crystal  symmetry  system  method  remark  result
tetragonal P42/nmc Hf0.5Zr0.5O2  -  clamped to the polar phase's (101) plane at -1% biaxial strain, in its own lowest orientation, one quasi-random Hf16Zr16O64 cell  LDA  the same calculation in r2SCAN+rVV10 missed its lab check  energy relative to the polar Pca21 film 40.4 meV per formula unit
reaction CH3C(CH2)C(CH3)CH3* → dmbd* + H* on Al/Ru-terminated RuAl(110)  -  dmbd: 2,3-dimethylbutadiene  optB88-vdW//rev-vdW-DF2  the same calculation in rev-vdW-DF2 missed its lab check  activation barrier from the adsorbed reactant 0.15 eV
initially unpassivated, dimerized germanium (100) in the buckled p(2×2) structure, after adsorbing 4.7 iodine atoms per nm²  -  1.28 nm² cell  r²SCAN+rVV10  -  mean Bader charge (added I bonded to 1 Ge) -0.30 e; mean I-Ge bond length (added I bonded to 1 Ge) 2.526 Å
wolfram  Pm-3n, cubic  C at an interstitial site, most stable site, C next to 5 W, C taken from CH4 with release of H2  RPBE on rescaled r²SCAN geometries  the same calculation in r2SCAN missed its lab check on heats of solution  solution energy (without zero-point energy) 3.20 eV; solution energy (with zero-point energy from r2SCAN) 2.67 eV
magnesia  Fm-3m, cubic  O monovacancy adjacent to B incorporated on the Mg sublattice, charge 0, Cs symmetry, local vibrational mode: the 2nd highest of 2, an asymmetric O-B-O stretch  HSE06 at r²SCAN's lattice  its lab check passed, but had no case like this; may lie within the host's longitudinal optical band  harmonic wavenumber 808 cm-1
α-quartz silicon dioxide  -  Li at an interstitial site adjacent to Zr incorporated on the Si sublattice, charge 0, spin 1/2, about C2 symmetry, nucleus: O with 2 Si at 1.61 Å, 3.39 Å from the atom with the most spin, mean of 2 alike  PBEsol on HSE06 geometries  -  isotropic ¹⁷O hyperfine coupling a -28.8 MHz; axial ¹⁷O hyperfine coupling b (A∥ = a + 2b) -0.82 MHz; quadrupole coupling eQVzz/h of ¹⁷O -5.21 MHz; net spin on the atom (in its Voronoi cell) 0.033 electrons
non-crystalline In–Ga–Zn oxide with [In]:[Ga]:[Zn] = 3:2:1  -  O atom (bonded to 3 In and 1 Zn; 2.63 Å from the defect) at an O vacancy holding one H (charge -1; as H on metal; the missing O was bonded to 4 In; nearest metals In at 1.9 Å, In at 2.1 Å, In at 2.4 Å, In at 2.9 Å and Ga at 3.5 Å)  HSE06 on r²SCAN geometries  such values missed their lab check; a learned potential made the glass; it may ionize in a larger cell; metals trap two of the electrons, and in HSE06 such forms are almost never as stable as charge +1  quadrupole coupling C_Q of ¹⁷O 3.97 MHz
aqueous [La(C2O4)2(H2O)4]⁻  -  dodecahedral, singlet, ligand bound by 4 carboxyl O; ligand, in any protonation state: oxalate  B3LYP-D4/C-PCM with 12 explicit outer waters  -  mean bond length from La to the ligand's carboxyl O 2.567 Å; mean bond length from La to water 2.655 Å; number of hydrogen bonds donated to the outer waters 8; number of hydrogen bonds accepted from the outer waters 9
hafnium zirconate  Pc, monoclinic  Si incorporated on the Hf sublattice adjacent to N incorporated on the O sublattice, polar orthorhombic phase, Hf and Zr in alternate (001) planes, charge +2, spin 1/2, on the O site with 2 Hf and 2 Zr at a mean 2.19 Å, about C1 symmetry, nucleus: O with 1 N at 1.36 Å, 1 Zr at 2.15 Å and 1 Hf at 2.24 Å, 1.36 Å from the atom with the most spin  r²SCAN on HSE06 geometries  -  quadrupole coupling eQVzz/h of ¹⁷O -11.4 MHz; net spin on the atom (in its Voronoi cell) 0.202 electrons
hydroxylated m-HfO2(-111) with 2.3 terminal OH, 2.3 bridging OH and 2.3 H2O per nm²  -  C atom (bonded to 3 H and C) of intact adsorbed acetic acid, coverage 0.76 per nm²  r²SCAN ΔSCF on r²SCAN+rVV10 geometries  not checked against measurements; at best metastable, as a reacted form is lower  core-level C 1s binding-energy shift (relative to C bonded to 3 H and C in gaseous AcOH) -0.69 eV; initial-state part of the C 1s shift (relative to C bonded to 3 H and C in gaseous AcOH) 0.38 eV; final-state (screening) part of the C 1s shift (relative to C bonded to 3 H and C in gaseous AcOH) -1.07 eV
an O vacancy with added F near the interface of SiO2 on Si0.75Ge0.25(001) strained to Si  -  0.4 Å into the amorphous SiO2 from interface 1  r2SCAN  one site in one model; not checked against measurements  binding energy (positive if bound) relative to interstitial F 5.3 Å into the amorphous SiO2 (Fermi level at the VBM of Si0.75Ge0.25) 1.31 eV
non-crystalline In–Ga–Zn oxide with [In]:[Ga]:[Zn] = 5:1:6  -  O atom (bonded to 1 In, 1 Ga and 1 Zn; 3.77 Å from the defect) at an O vacancy holding one H (charge -1; as H on metal; the missing O was bonded to 2 In and 2 Zn; nearest metals Zn at 2.0 Å, In at 2.0 Å, Zn at 2.2 Å, In at 2.4 Å and Zn at 3.1 Å)  r2SCAN  not checked against measurements; a learned potential made the glass; it may ionize in a larger cell; metals trap two of the electrons, and in HSE06 such forms are almost never as stable as charge +1; without the cell's charged background, about 0.2 eV higher per unit of positive charge; with the core hole its sign may differ  initial-state O 1s binding-energy shift (relative to its element's mean in the defect-free film) -0.24 eV; initial-state O 1s binding-energy shift (relative to the same atom without the defect) 0.04 eV
non-crystalline Ga-Zn oxide of metal composition Ga:Zn = 1:2  -  O atom (of a hydroxyl; neighbours Zn at 1.93 Å (which has 4 O), Zn at 1.97 Å (3 O); H at 0.971 Å; 0.97 Å from the defect) at interstitial H (charge -1; as a hydroxyl; nearest metals Zn at 2.4 Å, Zn at 2.5 Å, Zn at 2.6 Å, Zn at 2.6 Å and Ga at 3.2 Å)  HSE06 ΔSCF on r²SCAN geometries  a learned potential made the glass; metals trap two of the electrons, and in HSE06 such forms are almost never as stable as charge +1; includes a lasting rearrangement of the glass; without the cell's charged background, about 0.2 eV higher per unit of positive charge  core-level O 1s binding-energy shift (relative to its element's mean in the defect-free film) 0.85 eV
pristine TiN (100) facet  -  surface Ti atom (bonded to 5 N, and to C of the adsorbate; 0.1 Å below the adsorbate-free surface's top heavy atom) beside intact adsorbed MgCp2, coverage 0.86 per nm²  r²SCAN on r²SCAN+rVV10 geometries  partly dissociated, with a bond stretched by over 18%  Bader charge of Ti (ground state) 1.83 e; Bader charge of Ti (with the core hole, counting its charge) 1.45 e
InGaZnO4 with an amorphous structure  -  O atom (bonded to 1 Ga and 3 Zn; 3.40 Å from the defect) at an O vacancy holding one H (charge -1; as H on metal; the missing O was bonded to 3 In and 1 Zn; nearest metals In at 2.1 Å, In at 2.1 Å, In at 2.4 Å, Zn at 2.4 Å and Zn at 3.0 Å)  LAK on r²SCAN geometries  such values missed their lab check; a learned potential made the glass; it may ionize in a larger cell; metals trap two of the electrons, and in HSE06 such forms are almost never as stable as charge +1  quadrupole coupling C_Q of ¹⁷O -2.00 MHz
clean, distorted cubic TaN(100) surface  -  Ru atom (bonded to 4 O, and to N of the surface) of intact adsorbed RuO4, coverage 0.65 per nm²  RPBE ΔSCF on r²SCAN+rVV10 geometries  not checked against measurements; the thin slab distorts; the surface is metastable, as it has a lower form; partly dissociated, with a bond stretched by over 18%; may be in another magnetic state; the slab is probably too thin, so it may be 0.4 eV off; a bond of the surface opens; less sure for a transition metal in a compound  core-level Ru 3d5/2 binding-energy shift (relative to Ru bonded to 4 O in gaseous RuO4, after adding the adsorbate-free surface's work function) -12.08 eV